Calculated properties

| Formula | Symmetry | Case | Functional | Specific surface energy [J/m^2] |
|---|---|---|---|---|
| LiZr2N3 | Cmcm | (130) surface | DFT (r2SCAN) | 1.3 |